DFT results

- the aqueous oxidation of the Ge-Ge bond of GeH2-Ge on an edge of a ten-atom cage cut from germanium and capped with H, as on a (100) face (a cluster model of germanium) by H2O2, 3 further explicit waters, etchant at 1 mol/L, one-step oxidation: ωB97M-V/SMD//B3LYP-D4 (remark: this method missed its lab check; B3LYP-D4 and ωB97M-V disagree, so the saddle may be misplaced; probably too high, as this functional overestimates saddles with a long O-O bond; ωB97M-V's barriers for Ge and SiGe are far above those from measured etch rates) gas-phase electronic part of the Gibbs energy barrier at 25 °C 75.7 kJ/mol, continuum solvation part of the Gibbs energy barrier at 25 °C 46.5 kJ/mol, zero-point part of the Gibbs energy barrier at 25 °C -3.7 kJ/mol, thermal enthalpy part of the Gibbs energy barrier at 25 °C 2.0 kJ/mol, entropic (-TΔS) part of the Gibbs energy barrier at 25 °C 52.2 kJ/mol
- reaction MoH2(EtCp)2* → MoH2(EtCp)* + (EtCp)* on Mo(110): harmonic transition-state theory on optB88-vdW//rev-vdW-DF2 (remark: the same calculation in rev-vdW-DF2 missed its lab check on barriers; an adsorbate's ring lies on the surface, and has nearly left its metal; it probably has a faster way to split) log10 of the forward rate constant in s⁻¹ (200 °C) 9.7, log10 of the forward rate constant in s⁻¹ (300 °C) 10.2, log10 of the forward rate constant in s⁻¹ (400 °C) 10.6
- OH-terminated α-cristobalite SiO2(101) with 4.9 OH nm⁻² as single silanols, reaction O-WF5* + H2Se → O-WF4(SeH)* + HF (co-reactant's ligand exchange; following O-H* + WF6 → O-WF5* + HF; the grafted W is bonded to one O of the surface), 1.63 nm² cell: transition-state theory on RPBE//r²SCAN+rVV10 (remark: r2SCAN+rVV10 missed its lab check on barriers; a higher saddle may lie on the way) log10 of the rate of crossing the barrier in s⁻¹ (from the gas at 1 Torr, per free site, 100 °C) -18.2, log10 of the rate of crossing the barrier in s⁻¹ (from the gas at 1 Torr, per free site, 200 °C) -14.4, log10 of the rate of crossing the barrier in s⁻¹ (from the gas at 1 Torr, per free site, 300 °C) -12.0, log10 of the rate of crossing the barrier in s⁻¹ (from the gas at 1 Torr, per free site, 400 °C) -10.2
- GaMe3 adsorbed on AlN(10-10), with one OH on each top Al and one H on each top N, coverage 1.08 per nm², intact: RPBE-D3//r²SCAN+rVV10 (remark: not checked against measurements; the surface is metastable, as it has a lower form) adsorption energy (negative if bound) -0.70 eV
- pristine fcc Cu, pulled normal to (117) at 0 K with the lateral lattice held and no shear, in its smallest cell, which allows no slip, tension positive: RPBE normal stress (at 0% strain) -0.1 GPa, normal stress (at 3% strain) 4.1 GPa, normal stress (at 6% strain) 7.7 GPa, normal stress (at 9% strain) 10.8 GPa, normal stress (at 12% strain) 13.2 GPa, normal stress (at 15% strain) 15.2 GPa
- oxidation of the Ga–As bond in the GaAs cluster model GaCl2(H2O)-AsH2 by H2O2 in aqueous solution, 3 further explicit waters, etchant at 1 mol/L, multistep oxidation: ωB97M-V/C-PCM//B3LYP-D4 (remark: this method missed its lab check; includes the metal's uptake of water; the metal may hold too few waters) Gibbs energy of the intermediate relative to the separated reactants (with the bond whole and no new group other than water on the metal after the oxidant has split, 25 °C) -272.1 kJ/mol
- amorphous InGaZnO_x (In/Ga/Zn molar ratio 3/2/1), O atom (bonded to 2 In and 1 Ga; to 2 In and 2 Ga without the defect; 2.15 Å from the defect) at an O vacancy (charge +2; the missing O was bonded to 1 In and 2 Ga; nearest metals In at 2.2 Å, Ga at 2.4 Å, Ga at 3.2 Å, In at 3.7 Å and Ga at 3.8 Å): HSE06 on r²SCAN geometries (remark: such values missed their lab check; a learned potential made the glass) quadrupole coupling C_Q of ¹⁷O 3.71 MHz
- the reaction SiHCl3* → SiCl3* + H* on Si-terminated tetragonal MoSi2(112) precovered with 8.1 CO per nm², 1.24 nm² cell: rev-vdW-DF2 (remark: this method missed its lab check on clean surfaces' barriers; the layer has a lower arrangement that the search missed; the surface itself rearranges; counts from the reactant's rearranged layer; the top may be too high, as its layer is in a higher form than the reactant's; may include a further rebuilding of the surface; any barrier to entering the layer is left out; only an estimate, as no saddle converged) energy of the transition state relative to the gas-phase reactant 0.25 eV
- single Nb atom adsorbed on Al(100): transition-state theory on RPBE (remark: the same calculation in r2SCAN+rVV10 missed its lab check on barriers; the adatom is metastable, as it's lower once it enters or rearranges the surface; functionals disagree on its spin; the prefactor is assumed, and may be tenfold off; only a scale, as the barrier is under 3 kT) rate per path of exchange with a surface atom (400 °C) 1.2e+12 s⁻¹
- cation-codoped polar orthorhombic Hf0.5Zr0.5O2 containing Ba (6.25% of cation sites) and Nb (12.5% of cation sites), stress-free, one quasi-random Hf13Zr13Nb4Ba2O64 cell, single domain, axis 1 the long one and 3 along the polarization as counted from fluorite: HSE (remark: not checked against measurements) piezoelectric constant e33 -2.07 C/m², piezoelectric constant e31 -3.66 C/m², piezoelectric constant e32 -2.69 C/m², piezoelectric constant e15 -0.51 C/m², piezoelectric constant e24 0.38 C/m²
- amorphous ternary oxide containing indium and zinc in a mole ratio of 2 to 1, Zn atom (neighbours O at 1.97, 1.98 and 2.01 Å; H at 1.78 Å; nearest metal Zn at 3.00 Å; 1.78 Å from the defect) at an O vacancy with one H 2.7 Å away (charge -1; as H on metal; the missing O was bonded to 3 In and 1 Zn; the metals nearest to the vacant site are In at 1.5 Å, In at 2.1 Å, Zn at 2.2 Å, In at 2.4 Å and In at 3.7 Å): LAK ΔSCF on r²SCAN geometries (remark: not checked against measurements; a learned potential made the glass; it may ionize in a larger cell; metals trap two of the electrons, and in HSE06 such forms are almost never as stable as charge +1; without the cell's charged background, about 0.2 eV higher per unit of positive charge) core-level Zn 2p binding-energy shift (relative to its element's mean in the defect-free film) 0.23 eV
- 4H-carborundum [P63mc], Sc-Be pair (Sc(Si)–Be(Si)), 4H polytype, charge -2, spin 1/2, on the hexagonal site of Si and the quasi-cubic site of Si, about Cs symmetry, nucleus: Si with 4 C at 1.86 to 1.89 Å, 4.5 Å from the atom with the most spin, mean of 2 alike: PBEsol on HSE06 geometries net spin on the atom (in its Voronoi cell) 0.008 electrons
- zinc-blende BP [F-43m], Ir on B's site: DD-RSH-CAM (remark: unreliable, as a larger cell changes the relaxation energy greatly) relaxation energy (electron capture at charge +1) 0.30 eV, mean phonon energy (electron capture at charge +1) 39 meV
- amorphous ternary oxide containing indium and gallium in a mole ratio of 3 to 1, O atom (bonded to 4 In; 3.56 Å from the defect) (the higher in coupling of 2 such) at an O vacancy (charge 0; the missing O was bonded to 2 In and 1 Ga; nearest metals In at 1.9 Å, In at 2.1 Å, Ga at 2.1 Å, In at 3.4 Å and In at 3.5 Å): LAK on r²SCAN geometries (remark: such values missed their lab check; a learned potential made the glass; it may ionize in a larger cell) quadrupole coupling C_Q of ¹⁷O -1.47 MHz
- amorphous In-Ga-Zn oxide (In:Ga:Zn = 2:3:1), O atom (bonded to 1 In, 1 Ga and 1 Zn; 3.84 Å from the defect) at interstitial H (charge -1; as H on metal; nearest metals Ga at 1.7 Å, In at 2.2 Å, Ga at 2.8 Å, Zn at 2.9 Å and In at 3.0 Å): r²SCAN (remark: not checked against measurements; a learned potential made the glass; usually not the lowest form at this charge; includes a lasting rearrangement of the glass; without the cell's charged background, about 0.2 eV higher per unit of positive charge; with the core hole its sign may differ) initial-state O 1s binding-energy shift (relative to its element's mean in the defect-free film) -0.82 eV, initial-state O 1s binding-energy shift (relative to the same atom without the defect) 0.17 eV
- HfO2/SiO2 on a (001)-oriented silicon substrate, O vacancy (charge +2; 0.5 Å into the amorphous SiO2 from the SiO2/HfO2 interface nearest the channel's upper face; nearest its centre are O at 1.5 Å, Si at 1.9 Å and O at 1.9 Å) in a stack: PBEsol on HSE06 geometries (remark: atoms' shifts narrowly missed their lab check; one small model of the interface; includes a wider rearrangement of the stack; the defect has rebonded away from its first site) initial-state O 1s binding-energy shift caused by the defect (one atom 2.6 Å from the defect's centre) 0.43 eV, initial-state Si 2p binding-energy shift caused by the defect (one atom 2.9 Å from the defect's centre) 0.67 eV, initial-state Hf 4f binding-energy shift caused by the defect (one atom 2.9 Å from the defect's centre) 0.76 eV, initial-state O 1s binding-energy shift caused by the defect (one atom 2.9 Å from the defect's centre, the lower in value of 2 sorts there) 0.18 eV, initial-state O 1s binding-energy shift caused by the defect (one atom 2.9 Å from the defect's centre, the higher in value of 2 sorts there) 0.27 eV, initial-state O 1s binding-energy shift caused by the defect (one atom 3.2 Å from the defect's centre) 0.15 eV
- gallium mononitride (GaN), vacancy-Al pair (Va(N)–Al(Ga)), net spin 0 μB at charge +3 and 1 μB at charge +2: HSE (remark: one charge is never the lowest (negative U); the pair isn't bound at some charges; such barriers missed their lab check, and real ones can be far lower) Marcus capture barrier (electron capture at charge +3) 0.66 eV, classical capture barrier from the configuration-coordinate curves (hole capture at charge +2) 0.03 eV, Marcus capture barrier (hole capture at charge +2) 0.03 eV
- Ga dangling bond (backed by three N) after O addition, near the interface of Si3N4 on the polar faces of GaN, 0.6 Å into the GaN from interface 1, the Ga face, (0001), of GaN against Si3N4: r²SCAN (remark: one site in one model; shallow levels aren't counted; a lower structure may be missing; the passivant also bonds to other atoms; the defect moves or rebonds away from this site) stable charge with the Fermi level at the VBM of GaN 0.00 e, stable charge with the Fermi level at the CBM of GaN -1 e
- rutile tin(IV) oxide, Nb-In pair (Nb(Sn)–In(Sn)), charge +1, spin 1/2, about Cs symmetry, nucleus: Sn with 6 O at 2.05 to 2.11 Å, 4.9 Å from the atom with the most spin, mean of 2 alike: HSE (remark: the isotropic part lacks core polarization) isotropic ¹¹⁹Sn hyperfine coupling a 12.8 MHz, axial ¹¹⁹Sn hyperfine coupling b (A∥ = a + 2b) -0.64 MHz
- amorphous ternary oxide containing indium and gallium in a mole ratio of 2 to 1, O atom (bonded to 2 In and 1 Ga; 2.80 Å from the defect) at an O vacancy holding one H (charge +1; as H on metal; the missing O was bonded to 2 In and 1 Ga; nearest metals Ga at 1.9 Å, In at 2.3 Å, In at 2.6 Å, In at 3.2 Å and In at 3.4 Å): LAK on r²SCAN geometries (remark: such values missed their lab check; a learned potential made the glass) quadrupole coupling C_Q of ¹⁷O 6.00 MHz
- Ge(100)-(2×1), with one H on each dimer atom, etch step (*Ge)2(*GeH)GeF + HCl(g) → (*Ge)2GeClF + *GeH2 (HCl breaking the Ge-Ge dimer bond), 1.28 nm² cell: r²SCAN+rVV10 (remark: not checked against measurements) adsorption energy before reaction (negative if bound) -0.42 eV
- H2O adsorbed on Rh(111) precovered with 2.5 Me-amd per nm², 1.57 nm² cell, Me-amd: N,N'-dimethylacetamidinate: rev-vdW-DF2 (remark: this method missed its lab check on clean surfaces; the clean surface's cell may differ in width; it binds differently on the clean surface) change in adsorption energy from the clean surface (positive if weaker) -0.07 eV
- substitutionally Zr-doped MgZnO2 (Pmc21, 12.5% of Zn sites, 2.6×10²¹ cm⁻³), ordered alloy, periodic array of neutral dopants, at the undoped r2SCAN lattice, no spin-orbit coupling: r²SCAN (remark: not checked against measurements) theoretical band gap of the undoped host 2.657 eV
- (Sr, Zr)-codoped w-GaN with Sr on 4.17% and Zr on 4.17% of cation sites, stress-free, one quasi-random Ga44Sr2Zr2N48 cell: r²SCAN+rVV10 mean bond length of Sr 2.368 Å, mean bond length of Zr 2.062 Å